Simulation summary

r²SCAN predicts that O<sub>18</sub>Pr<sub>4</sub>Rh<sub>5</sub>Sc<sub>3</sub> (P2<sub>1</sub>) has a static dielectric constant of 18.6.
r²SCAN gives Ca<sub>2</sub>O<sub>6</sub>SbSc (P2<sub>1</sub>/c) a static dielectric constant of 17.8.